Within ωB97M-V//ωB97X-D3(BJ), gaseous Cr(CO)5(N2) (name: pentacarbonyl(dinitrogen)chromium) is found to have a C 2p share of the extra electron's orbital in the fragmented anion of 41 %, a Cr 3d share of the extra electron's orbital in the fragmented anion of 30 %, a O 2p share of the extra electron's orbital in the fragmented anion of 19 %, a share of the extra electron's orbital in the fragmented anion that lies outside the free atoms' occupied shells of 5 % and a root-mean-square radius of the extra electron's orbital in the fragmented anion of 2.0 Å.